Simulation summary

[HSE06 on r2SCAN geometries] amorphous phase of In-Ga-Zn-O with 4:2:3 cation stoichiometry, 16 Ga atoms, defect-free, quenched sample 6 (remark: such values missed their lab check; a learned potential made the glass): mean size of the quadrupole coupling C_Q of ⁷¹Ga (over all) = 16.6 MHz, mean size of the quadrupole coupling C_Q of ⁷¹Ga (over the 10 bonded to 4 O) = 18.2 MHz, mean size of the quadrupole coupling C_Q of ⁷¹Ga (over the 6 bonded to 5 O) = 13.9 MHz
[HSE06 on r2SCAN geometries] underdense amorphous InGaZnO4 of density 5.53 g/cm³, 24 Ga atoms, defect-free, quenched sample 6 (remark: such values missed their lab check; a learned potential made the glass): mean size of the quadrupole coupling C_Q of ⁷¹Ga (over all) = 17.1 MHz, mean size of the quadrupole coupling C_Q of ⁷¹Ga (over the 21 bonded to 4 O) = 17.3 MHz, mean size of the quadrupole coupling C_Q of ⁷¹Ga (over the 3 bonded to 5 O) = 15.7 MHz
[r2SCAN with semicore states] amorphous phase of In-Ga-Zn-O with 1:3:2 cation stoichiometry, 36 Ga atoms, defect-free, quenched sample 2 (remark: such values missed their lab check; a learned potential made the glass): mean size of the quadrupole coupling C_Q of ⁷¹Ga (over all) = 17.5 MHz, mean size of the quadrupole coupling C_Q of ⁷¹Ga (over the 31 bonded to 4 O) = 16.4 MHz, mean size of the quadrupole coupling C_Q of ⁷¹Ga (over the 5 bonded to 5 O) = 24.1 MHz
[HSE06 on r2SCAN geometries] amorphous phase of In-Ga-Zn-O with 1:2:1 cation stoichiometry, 36 Ga atoms, defect-free, quenched sample 3 (remark: such values missed their lab check; a learned potential made the glass): mean size of the quadrupole coupling C_Q of ⁷¹Ga (over all) = 18.0 MHz, mean size of the quadrupole coupling C_Q of ⁷¹Ga (over the 24 bonded to 4 O) = 17.9 MHz, mean size of the quadrupole coupling C_Q of ⁷¹Ga (over the 11 bonded to 5 O) = 18.2 MHz
[DFT-r2SCAN] amorphous Ga-Zn oxide (Ga:Zn = 5:1), 60 Ga atoms, defect-free, quenched sample 1 (remark: such values missed their lab check; a learned potential made the glass): mean size of the quadrupole coupling C_Q of ⁷¹Ga (over all) = 15.9 MHz, mean size of the quadrupole coupling C_Q of ⁷¹Ga (over the 29 bonded to 4 O) = 15.7 MHz, mean size of the quadrupole coupling C_Q of ⁷¹Ga (over the 31 bonded to 5 O) = 16.0 MHz
[LAK on r2SCAN geometries] amorphous phase of In-Ga-Zn-O with 5:1:6 cation stoichiometry, 6 Ga atoms, defect-free, quenched sample 3 (remark: such values missed their lab check; a learned potential made the glass): mean size of the quadrupole coupling C_Q of ⁷¹Ga (over all) = 17.7 MHz, mean size of the quadrupole coupling C_Q of ⁷¹Ga (over the 5 bonded to 4 O) = 18.7 MHz
[HSE06 on r2SCAN geometries] amorphous phase of In-Ga-Zn-O with 4:1:1 cation stoichiometry, 12 Ga atoms, defect-free, quenched sample 3 (remark: such values missed their lab check; a learned potential made the glass): mean size of the quadrupole coupling C_Q of ⁷¹Ga (over all) = 14.1 MHz, mean size of the quadrupole coupling C_Q of ⁷¹Ga (over the 7 bonded to 4 O) = 16.4 MHz, mean size of the quadrupole coupling C_Q of ⁷¹Ga (over the 4 bonded to 5 O) = 11.6 MHz
[r2SCAN with semicore states] amorphous In-Ga-Zn oxide (In:Ga:Zn = 2:2:1), 28 Ga atoms, defect-free, quenched sample 1 (remark: such values missed their lab check; a learned potential made the glass): mean size of the quadrupole coupling C_Q of ⁷¹Ga (over all) = 18.2 MHz, mean size of the quadrupole coupling C_Q of ⁷¹Ga (over the 21 bonded to 4 O) = 18.0 MHz, mean size of the quadrupole coupling C_Q of ⁷¹Ga (over the 7 bonded to 5 O) = 19.0 MHz
[HSE06 on r2SCAN geometries] amorphous In-Ga-Zn oxide (In:Ga:Zn = 1:1:2), 18 Ga atoms, defect-free, quenched sample 5 (remark: such values missed their lab check; a learned potential made the glass): mean size of the quadrupole coupling C_Q of ⁷¹Ga (over all) = 14.0 MHz, mean size of the quadrupole coupling C_Q of ⁷¹Ga (over the 17 bonded to 4 O) = 13.6 MHz
[r2SCAN with semicore states] a-In-Ga-O (cation ratio In:Ga = 1:2), 48 Ga atoms, defect-free, quenched sample 2 (remark: such values missed their lab check; a learned potential made the glass): mean size of the quadrupole coupling C_Q of ⁷¹Ga (over all) = 18.2 MHz, mean size of the quadrupole coupling C_Q of ⁷¹Ga (over the 29 bonded to 4 O) = 18.5 MHz, mean size of the quadrupole coupling C_Q of ⁷¹Ga (over the 14 bonded to 5 O) = 15.8 MHz, mean size of the quadrupole coupling C_Q of ⁷¹Ga (over the 5 bonded to 6 O) = 23.7 MHz
[DFT-r2SCAN] a-In-Ga-O (cation ratio In:Ga = 1:1), 36 Ga atoms, defect-free, quenched sample 4 (remark: such values missed their lab check; a learned potential made the glass): mean size of the quadrupole coupling C_Q of ⁷¹Ga (over all) = 15.3 MHz, mean size of the quadrupole coupling C_Q of ⁷¹Ga (over the 27 bonded to 4 O) = 15.0 MHz, mean size of the quadrupole coupling C_Q of ⁷¹Ga (over the 8 bonded to 5 O) = 16.4 MHz
[LAK on r2SCAN geometries] Ga2O3 in the amorphous phase, 72 Ga atoms, defect-free, quenched sample 2 (remark: such values missed their lab check; a learned potential made the glass): mean size of the quadrupole coupling C_Q of ⁷¹Ga (over all) = 16.2 MHz, mean size of the quadrupole coupling C_Q of ⁷¹Ga (over the 32 bonded to 4 O) = 18.1 MHz, mean size of the quadrupole coupling C_Q of ⁷¹Ga (over the 35 bonded to 5 O) = 14.7 MHz, mean size of the quadrupole coupling C_Q of ⁷¹Ga (over the 5 bonded to 6 O) = 14.1 MHz
[DFT-r2SCAN] a-In-Ga-O (cation ratio In:Ga = 2:1), 24 Ga atoms, defect-free, quenched sample 1 (remark: such values missed their lab check; a learned potential made the glass): mean size of the quadrupole coupling C_Q of ⁷¹Ga (over all) = 18.1 MHz, mean size of the quadrupole coupling C_Q of ⁷¹Ga (over the 15 bonded to 4 O) = 18.1 MHz, mean size of the quadrupole coupling C_Q of ⁷¹Ga (over the 9 bonded to 5 O) = 18.1 MHz
[DFT-r2SCAN] amorphous phase of In-Ga-Zn-O with 1:1:4 cation stoichiometry, 12 Ga atoms, defect-free, quenched sample 1 (remark: such values missed their lab check; a learned potential made the glass): mean size of the quadrupole coupling C_Q of ⁷¹Ga (over all) = 15.6 MHz, mean size of the quadrupole coupling C_Q of ⁷¹Ga (over the 11 bonded to 4 O) = 15.0 MHz
[HSE06 on r2SCAN geometries] a-In-Ga-O (cation ratio In:Ga = 1:5), 60 Ga atoms, defect-free, quenched sample 2 (remark: such values missed their lab check; a learned potential made the glass): mean size of the quadrupole coupling C_Q of ⁷¹Ga (over all) = 16.7 MHz, mean size of the quadrupole coupling C_Q of ⁷¹Ga (over the 34 bonded to 4 O) = 16.4 MHz, mean size of the quadrupole coupling C_Q of ⁷¹Ga (over the 20 bonded to 5 O) = 18.5 MHz, mean size of the quadrupole coupling C_Q of ⁷¹Ga (over the 6 bonded to 6 O) = 12.2 MHz
[HSE06 on r2SCAN geometries] amorphous phase of In-Ga-Zn-O with 2:1:1 cation stoichiometry, 18 Ga atoms, defect-free, quenched sample 4 (remark: such values missed their lab check; a learned potential made the glass): mean size of the quadrupole coupling C_Q of ⁷¹Ga (over all) = 14.4 MHz, mean size of the quadrupole coupling C_Q of ⁷¹Ga (over the 11 bonded to 4 O) = 15.0 MHz, mean size of the quadrupole coupling C_Q of ⁷¹Ga (over the 6 bonded to 5 O) = 12.9 MHz
[r2SCAN with semicore states] a-Ga-Zn-O (cation ratio Ga:Zn = 1:2), 24 Ga atoms, defect-free, quenched sample 2 (remark: such values missed their lab check; a learned potential made the glass): mean size of the quadrupole coupling C_Q of ⁷¹Ga (over all) = 18.5 MHz, mean size of the quadrupole coupling C_Q of ⁷¹Ga (over the 22 bonded to 4 O) = 18.3 MHz